According to PET-OMAD-S (machine-learned potential), orthorhombic Sr2PdPtSn6 in Amm2, No. 38 (remark: without LO-TO splitting) has a top optical phonon of 202 cm⁻¹. At the DFT (r2SCAN) level, InAlPSb in Pmm2 (remark: without LO-TO splitting) shows a top optical phonon of 381 cm⁻¹. At the DFT (r2SCAN) level, MgAg2SnSe4 in I-42m (+1% biaxial strain in the (100) plane, other dimensions held) (remark: without LO-TO splitting) shows a top optical phonon of 272 cm⁻¹. According to DFT (PBEsol), AuCu6Ge in P-6m2 (remark: without LO-TO splitting) has a top optical phonon of 232 cm⁻¹. According to MACE-MPA-0 (machine-learned potential), rhombohedral ScTiP2 in R-3m, No. 166 (at 15 GPa) (remark: without LO-TO splitting) has a top optical phonon of 406 cm⁻¹. According to DFT (r2SCAN), orthorhombic CoNiAgIr in Pmm2, No. 25 (remark: without LO-TO splitting) has a top optical phonon of 244 cm⁻¹. According to MACE-MPA-0 (machine-learned potential), tetragonal V2Cr3 in I4/mmm, No. 139 (remark: without LO-TO splitting) has a top optical phonon of 312 cm⁻¹. At the PET-OMat-S (machine-learned potential) level, chalcopyrite CdSnAs2 in I-42d (remark: without LO-TO splitting) shows a top optical phonon of 211 cm⁻¹. According to DFT (r2SCAN), InSc3O6 in R-3 (remark: without LO-TO splitting) has a top optical phonon of 641 cm⁻¹. At the PET-OMat-S (machine-learned potential) level, CaIrMnSi2 in I-4m2 (remark: without LO-TO splitting) shows a top optical phonon of 362 cm⁻¹. At the SOGGA level, tetragonal Zr2AgCd in P4/mmm, No. 123 (remark: without LO-TO splitting) shows a top optical phonon of 179 cm⁻¹. At the DFT (PBEsol) level, hexagonal ScW2B6 in P6/mmm, No. 191 (remark: without LO-TO splitting) shows a top optical phonon of 865 cm⁻¹. According to DFT (PBEsol), orthorhombic Ag2ScF5 in Immm, No. 71 (at 1.5 GPa) (remark: without LO-TO splitting) has a top optical phonon of 524 cm⁻¹. At the BEEF-vdW level, Ti3Sn in Pm-3m (+1.6% biaxial strain in the (001) plane, other dimensions held) (remark: without LO-TO splitting) shows a top optical phonon of 233 cm⁻¹. According to MACE-MPA-0 (machine-learned potential), TiZrW2Si2 in I4mm (remark: without LO-TO splitting) has a top optical phonon of 357 cm⁻¹. According to PET-OMat-S+D3(BJ) (machine-learned potential), trigonal Cd3HgSTe3 in P3m1, No. 156 (remark: without LO-TO splitting) has a top optical phonon of 262 cm⁻¹. According to PET-OMat-S (machine-learned potential), monoclinic SnSi3C6 in Cm, No. 8 (at 10 GPa) (remark: without LO-TO splitting) has a top optical phonon of 1068 cm⁻¹. According to rev-vdW-DF2, tetragonal HfPdAl2 in P4/mmm, No. 123 (on the lattice of HfPdGa2) (remark: without LO-TO splitting) has a top optical phonon of 322 cm⁻¹. At the DFT (PBEsol) level, tetragonal Sc5Co4Pd in P4/mmm, No. 123 (remark: without LO-TO splitting) shows a top optical phonon of 315 cm⁻¹. According to DFT (PBEsol), orthorhombic Ba2GaSi in Amm2, No. 38 (remark: without LO-TO splitting) has a top optical phonon of 270 cm⁻¹. At the rVV10 level, triclinic PdS2Cl6 in P-1, No. 2 (at 3 GPa) (remark: without LO-TO splitting) shows a top optical phonon of 464 cm⁻¹. According to rev-vdW-DF2, tetragonal K2CdSiSe4 in I-4, No. 82 (remark: without LO-TO splitting) has a top optical phonon of 391 cm⁻¹. According to DFT (r2SCAN), monoclinic Ag2CuSiSSe3 in Cm, No. 8 (remark: without LO-TO splitting) has a top optical phonon of 462 cm⁻¹. At the DFT (PBEsol) level, tetragonal La2Zn2PSbO2 in P4mm, No. 99 (+1.5% uniaxial strain along [100]) (remark: without LO-TO splitting) shows a top optical phonon of 412 cm⁻¹.